First-principles data

With r²SCAN, we obtain for an O atom (bonded to 3 In and 1 Ga; to 2 In and 1 Ga without the defect; 3.63 Å from the defect) at an O vacancy holding one H (charge -1; as H on metal; the missing O was bonded to 2 In and 1 Ga; nearest metals Zn at 1.5 Å, In at 1.9 Å, Zn at 2.1 Å, Zn at 2.6 Å and Ga at 3.0 Å) in a-InGaZnO₄ obtained at a quenching rate of 270 K ps⁻¹ (remark: not checked against measurements; a learned potential made the glass; metals trap two of the electrons, and in HSE06 such forms are almost never as stable as charge +1; includes a lasting rearrangement of the glass; without the cell's charged background, about 0.2 eV higher per unit of positive charge; with the core hole its sign may differ) an initial-state O 1s core-level shift (CLS) from the mean O binding energy in the defect-free film of 0.31 eV and an initial-state O 1s core-level shift (CLS) from the same atom's binding energy in the pristine structure of 0.16 eV.